Computed values

CdSeMoO6, isolated sheet, +1.5% biaxial strain in its plane by PBEsol => ionization potential 8.45 eV